{"compound": "amorphous SiO2 slab bearing 4.1 OH per square nanometer of surface", "system": "band of the O-H stretch of hydrogen-bonded OH bonded to Si (the lower in wavenumber of 2 such; one mode per cell) at the reacting site after the step O-H* + O-Hf(OH)3* → (O)2Hf(OH)2* + H2O (earlier: HfCl4 binds at O-H and loses Cl as HCl, then H2O replaces the grafted group's Cl with OH, releasing HCl (three times)), A_cell = 1.5 nm²", "method": "r²SCAN+rVV10", "remark": "not checked against measurements; one small patch, and a learned potential made the glass; the product may have lower forms", "infrared intensity (per cell, field normal to the surface) [km/mol]": 290}